At the r²SCAN level, the tetragonal Rb2KScF6(001) surface (F-terminated, with 2 Rb beneath, from the bulk band edges) shows an electron affinity of -0.1 eV. According to r²SCAN, the complex formed by a substitutional Ba impurity at the Hf site and H in an interstitial position in monoclinic hafnium oxide [P21/c, no. 14] (remark: the host may rearrange around Ba_Hf–H_i(+1); the host may rearrange around Ba_Hf(0)) has a binding energy (positive if they attract) (Ba_Hf(0) + H_i(+1) → Ba_Hf–H_i(+1)) of 0.45 eV. According to HSE, the (110) surface of stannite Cu2CdGeSe4 [I-42m] (ending in Se over 2 Cu, from the bulk band edges) has an ionization energy of 6.0 eV. According to r2SCAN+U, the beta-lithium vanadyl phosphate(100) surface (O-terminated, with O2P beneath, from the bulk band edges) has an ionization energy of 6.4 eV.